Simulation summary

Within HSE06, rhombohedral Sr4RhO6(10-11) (space group No. 167) (O termination above 2 Sr, from the bulk band edges) is found to have an electron affinity of 1.89 eV.
Within r2SCAN, the (001) surface of YWN3 (space group C2/c) (ending in N over 2 N, from the bulk band edges) is found to have an electron affinity of 3.43 eV.
Within HSE06, tetragonal Sr2Cu2ZnO2S2(101) (space group No. 139) (ZnO termination above S, from the bulk band edges) is found to have an electron affinity of 2.76 eV.
Within r2SCAN, a (10-11) slab of YAB (YAl3(BO3)4) (space group No. 155) (O termination above O and B, from the bulk band edges) is found to have an electron affinity of 1.61 eV.
Within r2SCAN, cubic TaRhSn(331) (space group No. 216) (Ta termination above Rh, from the bulk band edges) is found to have an electron affinity of 3.39 eV.
monoclinic TeO2(010) (space group No. 15) (Te termination above 2 O, from the bulk band edges) was studied in r²SCAN+rVV10, where its electron affinity equals 2.34 eV.
Within r2SCAN, monoclinic CaMgSi2O6(110) (space group No. 15) (O termination above Ca, from the bulk band edges) is found to have an electron affinity of 2.22 eV.
tetragonal Si2BP(101) (space group No. 122) (Si termination above P, from the bulk band edges) was studied in r2SCAN, where its electron affinity equals 4.32 eV.
Within HSE06, triclinic Na2Ni(SeO4)2·2H2O(001) (space group No. 2) (O2H termination above H, from the bulk band edges) is found to have an electron affinity of 3.01 eV.
Within HSE06, the (001) surface of YAgSe2 (space group P212121) (ending in Se over YAg, Se and Se, from the bulk band edges) is found to have an electron affinity of 4.28 eV.
Within r²SCAN+rVV10, triclinic C20H26MnN4O12S2(1-10) (space group No. 2) (H2O (out of CH2O) termination above 2 O (out of HO2), 2 H, H, 2 H (out of CH2), H (out of H2N), C3O (out of C4O), CS, MnC2H3N2O4 (out of MnC2H4N2O4) and CS, from the bulk band edges) is found to have an electron affinity of 4.17 eV.
Within HSE06, orthorhombic Ba2ZnSe3(101) (space group No. 62) (half a plane of Zn termination above 2 Se, from the bulk band edges) is found to have an electron affinity of 2.96 eV.